Calculated properties

Crystal; Space group; Case; Method; Remark; Result
Si–N bond-breaking reaction of Si(NH2)F2-N(SiH3)2 (a cluster representing silicon nitride) with HF and H3PO4 in water; -; 3 additional explicit water molecules, 1 M preassociated etchant, associative pathway; PBE0-D3(BJ)/SMD//B3LYP-D4; "this method missed its lab check; a structure keeps a stray imaginary mode"; G(INT2, adduct) − G(separated reactants) at 25 °C -38.0 kJ/mol
gaseous Cu(acac)(py); -; name: (acetylacetonato)(pyridine)copper; binary-encounter-Bethe (BEB) theory on Hartree-Fock orbitals with an ωB97M-V threshold; "not checked against measurements; its ionization threshold is unsure"; "k_iz (Maxwellian, T_e = 2 eV) 9.7e-16 m³/s; k_iz (Maxwellian, T_e = 3 eV) 6e-15 m³/s; k_iz (Maxwellian, T_e = 5 eV) 3.4e-14 m³/s; k_iz (Maxwellian, T_e = 10 eV) 1.8e-13 m³/s"
SiH2Cl2* dissociating to SiHCl2* + H* on Ni/Si-terminated NiSi(111) at 1.9 Me-amd/nm²; -; 1.54 nm² cell, Me-amd: N,N'-dimethylacetamidinate; RPBE//rev-vdW-DF2; "not checked against measurements; an adsorbed state may be short-lived; the layer rearranges into a higher form than its reference, and a lower one may exist; the search may have missed a lower arrangement of the layer"; reaction energy for separately adsorbed reactants and products -1.34 eV
atomic I adsorbed on Si-terminated tetragonal MoSi2(112) precovered with 3.6 (Cp) per nm²; -; surface cell area 1.65 nm²; rev-vdW-DF2; "this method missed its lab check on clean surfaces; the search may have missed a lower arrangement of the layer; the clean surface's cell may differ in width"; adsorption energy penalty vs. the clean surface (positive = weaker binding) 0.60 eV
monoclinic gallium oxide; -; nearest-neighbor Zn(Ga)–Ti(Ga) pair, charge +1, spin 1/2, on the Ga site with 4 O at a mean 1.84 Å and the Ga site with 6 O at a mean 2.00 Å, about C1 symmetry, nucleus: Ga with 4 O at 1.82 to 1.87 Å, 3.24 Å from the atom with the most spin; r2SCAN on HSE06 geometries; the sign means little, as η is near 1; ⁶⁹Ga quadrupole coupling constant 18.2 MHz
otherwise H-covered Ge(110); -; reaction I* + H* → HI(g) (recombinative desorption) at two bonded surface atoms (Ge-I and Sn-H), 1.36 nm² cell; transition-state theory on HSE06-D3(BJ)//r2SCAN+rVV10; "r2SCAN+rVV10 missed its lab check on barriers; the products lie above the transition state"; "log10(k/s⁻¹) at 300 °C -1.1; log10(k/s⁻¹) at 400 °C 1.0; log10(k/s⁻¹) at 500 °C 2.5"
polar orthorhombic zirconia; -; Re(Zr) center; HSE06; a further charge may be stable; minimum stable charge state -5 e
F-43m phase of BAs with Be-for-B substitution at 6.25% of the B positions (doping level 2.3×10²¹ cm⁻³); -; host at its undoped r2SCAN lattice constants, with an ordered array of neutral impurities; r²SCAN; not checked against measurements; "mean normal strain (ε_xx + ε_yy + ε_zz)/3 on freeing the cell 0.407 %; linear lattice strain per unit dopant concentration 1.78 Å³; calculated band gap change due to dopant-induced lattice strain alone 0.013 eV"
atomic Si adsorbed on Si-terminated NiSi2(111) precovered with 5.2 CH3 per nm²; -; surface cell area 1.15 nm²; rev-vdW-DF2; this method missed its lab check on clean surfaces; "formation energy w.r.t. SiH4(g) + H2(g) -0.01 eV; adsorption energy penalty vs. the clean surface (positive = weaker binding) 0.12 eV"
electron-attachment-induced cleavage of vapor-phase SnF4(OH2) into neutral SnF3(OH2) and the atomic fluorine anion; -; -; CCSD(T)//ωB97X-D3(BJ); not checked against measurements; thermochemical threshold E_th(0 K) 1.53 eV
zinc-blende gallium arsenide; F-43m; nearest-neighbor H(i)–Mg(Ga) pair, charge -1, spin 1/2, about Cs symmetry, nucleus: As with 3 Ga at 2.41 to 2.42 Å, 1 H at 2.55 Å and 1 Mg at 2.55 Å, 2.55 Å from the atom with the most spin; PBEsol on HSE06 geometries; "this charge is never the stable one; not fully relaxed; the isotropic part lacks core polarization; in a test radical the isotropic part was over 25% off the all-electron value"; "A_iso(⁷⁵As) 143 MHz; ⁷⁵As dipolar hyperfine coupling A_dip (A∥ = A_iso + 2A_dip) -2.05 MHz"
palladium monosilicide (PdSi); Pnma; freestanding 1.12-nm-thick (100)-oriented thin film, 16-atomic-layer slab, Si-terminated on both sides, unrelaxed spacing of 0.97 Å to the subsurface Pd layer; r²SCAN; -; DOS at E_F 0.336 states/(eV atom)
MeCpH adsorbed on Hf/N-terminated HfN(100); -; MeCpH: 1-methylcyclopentadiene; RPBE//rev-vdW-DF2; the same calculation in rev-vdW-DF2 missed its lab check; "E_ads (negative if bound) -0.41 eV; formation energy w.r.t. CH4(g) + H2(g) 6.72 eV"
bilayer of GaSe-type GaInS2 (S-In-Ga-S from the bottom) on GaSe-type GaInS2 (S-Ga-In-S from the bottom) sliding from AbbA BccB to AbbA CaaC stacking; -; registry given bottom first, anions in caps; LDA; not checked against measurements; "FK-model line energy of a shear stacking boundary 0.665 eV/nm; E_DW (tensile wall, FK model) 1.102 eV/nm; tensile domain-wall width w from the Frenkel-Kontorova (FK) model 6.50 nm"
periodic (111) heterostructure of alternating BaTiO3 and CaTiO3 perovskite layers; -; 2 and 2 cation planes in turn, stress-free, space group R3; PBEsol; not checked against measurements; "lowest optical phonon frequency at q = 0 (40-atom cell, no non-analytic correction) 93 cm-1; highest zone-centre optical phonon frequency in the 40-atom cell without LO-TO splitting 799 cm-1"
corundum (alumina); -; nearest-neighbor Mg(Al)–La(Al) pair, charge 0, spin 1/2, about C1 symmetry, nucleus: O with 3 Al at 1.86 to 1.97 Å, 1 O at 2.12 Å and 1 Mg at 2.27 Å, with the most spin; r2SCAN on HSE06 geometries; in a test radical the isotropic part was over 25% off the all-electron value; "Fermi contact hyperfine coupling a_iso of ¹⁷O -78.8 MHz; electron–nuclear dipolar coupling constant T for ¹⁷O (A∥ = A_iso + 2T) -71.7 MHz"
GaAlAs2 (P-4m2) at a substitutional Cd doping level of 1.4×10²¹/cm³ (12.5% of Ga positions); -; ordered alloy supercell, periodic charge-neutral doping, pristine r2SCAN lattice constants, SOC not included; LAK on r2SCAN geometries; not checked against measurements; "conduction band edge shift ΔE_c on doping (lowest split level) 0.064 eV; unfolding weight of the lowest-energy CBM sublevel 49 %; energy shift on doping of the second-lowest component of the split conduction band minimum 0.348 eV; spectral weight of the second-lowest sublevel of the split CBM 40 %"
α-cristobalite SiO2(101) terminated by 4.9 non-geminal single silanol groups per nm²; -; "reaction O-Co(C5H5)* + N2H4 → O-Co(NHNH2)* + CpH (co-reactant's ligand exchange; following O-H* + CoCp2 → O-Co(C5H5)* + CpH; the grafted Co is bonded to one O and one OH of the surface), 1.63 nm² surface cell"; HSE06-D3(BJ)//r2SCAN+rVV10; "r2SCAN+rVV10 missed its lab check on barriers; a lower path may exist; a spin crossing wasn't calculated; its electronic state is in doubt; other bonds change too; the reference surface isn't in its lowest form"; overall kinetic barrier for reaction and desorption (largest cumulative climb between any state and a later one) 2.06 eV
clean W(110); -; "surface W atom (bonded to H and 10 W, and to C of the adsorbate; level with the adsorbate-free surface's top heavy atom; one of 5 alike) beside the adsorbed product of the step AlMe* → Al* + Me* (earlier: AlMe3 monomer dissociates at its bond to Me, then the fragment gives Me to the face), surface concentration Γ = 0.88 nm⁻²"; r2SCAN ΔSCF on r2SCAN+rVV10 geometries; "its lab check passed, but had no case like this; the product may have lower forms"; "W 4f7/2 binding energy (referenced to the Fermi level, calibrated to one measured line) 31.23 eV; W 4f7/2 CLS relative to the substrate component -0.16 eV; W 4f7/2 BE shift from the substrate line (initial-state part only) 0.01 eV; relaxation contribution to the W 4f7/2 chemical shift with respect to the substrate peak -0.17 eV"
interstitial O atom near the interface of a SiO2 layer on Si(111); -; d = 0.5 Å into Si from interface 2, 2-fold Si coordination for q = 0, 2-fold for q = -2; HSE06; "one site in one model; its depth differs with its charge"; "spin-only total magnetic moment of the supercell, charge state -2 0.00 μB; nearest-neighbor distance of the O atom, to Si, charge state -2 1.656 Å; intrinsic atomic orbital charge, O atom, q = -2 -0.94 e"
copper (Cu); Fm-3m; ordered alloy formed by replacing 1 out of every 16 Cu atoms with Si, Cu15Si, no net charge, symmetry Im-3m, stretched along [110], other stresses zero; r²SCAN; -; tensile Cauchy stress σ at a strain of 10% 4.14 GPa
the gas-phase protolysis Hf(CH3O)4 + HBr → Hf(CH3O)3Br + CH3OH; -; -; ωB97X-D3(BJ); -; "R_Hf–O (reacting bond in reactant 1) 1.93 Å; Mayer bond order (MBO) of the reactive Hf–O bond in the first reactant 0.98; Hirshfeld charge q_Hf in reactant 1 0.88 e; length of the hydrogen–bromine bond that reacts in the second reactant 1.42 Å; Mayer bond order of the second reactant's reacting hydrogen–bromine bond 0.99"
F⁻ attack on B(OH)2–OSi(OH)3 with B–O bond rupture in water (molecular model of borosilicate glass); -; without additional explicit water molecules, etchant 1 mol L⁻¹, associative route; r2SCAN-D4/SMD//B3LYP-D4; "this method missed its lab check; with so few waters the barrier may be far off"; "Δ‡G at 25 °C (greatest increase from the reactants or any preceding local minimum) 80.3 kJ/mol; lg(k/s⁻¹) per bond from Eyring theory at 25 °C and c(etchant) = 1 mol/L -1.3"
gas-phase protolysis TaH3Cp2 + HCl → TaH3CpCl + CpH; -; -; PBE0-D3(BJ)//ωB97X-D3(BJ); the same calculation in ωB97M-V missed its lab check on transition metals' reaction enthalpies; enthalpy of reaction at 298 K 70.8 kJ/mol
Si2N2O; Cmc21; B on Si's site next to P on Si's site, charge +1, spin 1/2, about C1 symmetry, nucleus: O with 1 B at 1.43 Å and 1 Si at 1.62 Å, 2.47 Å from the atom with the most spin; HSE06; not fully relaxed; "¹⁷O principal hyperfine coupling constant (smallest in magnitude) -0.05 MHz; intermediate-magnitude principal value of the ¹⁷O hyperfine tensor -0.18 MHz; principal component of A(¹⁷O) with the largest absolute value -27.6 MHz; core-polarization contribution to the ¹⁷O isotropic hyperfine coupling constant 7.38 MHz"
diffusion of the pair of substitutional Cu and a vacancy on Si sites in bulk fluorite CoSi2; -; -; r²SCAN; not checked against measurements; E_m 1.80 eV
Ge(100)-(2×1):H with one H per dimer atom; -; "etch step (*Ge)GeF3 + HF(g) + NH3(g) → *GeH + GeF4(g) + NH3(g) (HF breaking the last Ge-Ge back bond, with NH3 as the proton's relay; once the site has reacted with 2 HF), 1.28 nm² surface cell"; HSE06-D3(BJ)//r2SCAN+rVV10; "r2SCAN+rVV10 missed its lab check on barriers; a higher saddle may lie on the way; the saddle covers only part of the step"; "forward barrier from the adsorbed state 1.59 eV; ΔE_TS vs. isolated reactants 0.51 eV; overall barrier height (greatest energy of any state above any preceding one, desorption steps included) 1.62 eV"
lutetium monosilicide (LuSi); Cmcm; nearest-neighbor V(Lu)–C(i) pair, in a hole beside the vacant site; r²SCAN; probably only metastable against splitting into two defects; "point-defect relaxation volume from a 192-site supercell calculation 2.1 Å³; d_min(defect–Si) 1.95 Å; C–vacancy-centre distance 2.09 Å; Bader charge on the C point-defect atom -2.23 e"
IrAl; Pm-3m; Cr substituting for Al at the (110) antiphase boundary, fault vector 1/2[1-11], slid laterally off the ideal configuration; r²SCAN; -; "magnetic moment of Cr at the site nearest the fault plane 2.73 μB; m_Cr away from the fault (bulk-like site) 2.94 μB"
unfunctionalized (10-10) face of ZnO in the wurtzite structure; -; "C atom (in C2H6N; bonded to 3 H and N; one of 2 alike) of the adsorbed product of the step Sn(NMe2)4 → Sn(NMe2)3* + NMe2*, surface concentration Γ = 0.75 nm⁻²"; r2SCAN+rVV10; the product may have lower forms; "shortest C–H bond length 1.09 Å; maximum C–H bond length 1.10 Å; d(C–N) 1.47 Å; perpendicular height above the outermost heavy atom of the adsorbate-free substrate 2.3 Å"
amorphous ternary oxide containing indium and zinc in a mole ratio of 1 to 1; -; Zn atom (bonded to 4 O at 1.90 to 2.06 Å) (the highest in coupling of 3 such), pristine, quenched model 6; LAK on r2SCAN geometries; "such values missed their lab check; a learned potential made the glass"; zinc-67 quadrupolar coupling C_Q 31.0 MHz
HfZrO4; Pc; Si on Hf's site next to interstitial H, polar orthorhombic phase, Hf and Zr in alternate (001) planes, charge 0, spin 1/2, about C1 symmetry, nucleus: Si with 3 O at 1.64 to 1.66 Å, part of the defect and with the most spin; HSE06; "this charge is never the stable one; the isotropic part lacks core polarization"; "eigenvalue of A(²⁹Si) closest to zero -1030 MHz; median-magnitude eigenvalue of A(²⁹Si) -1031 MHz; ²⁹Si principal hyperfine coupling constant of largest magnitude -1200 MHz"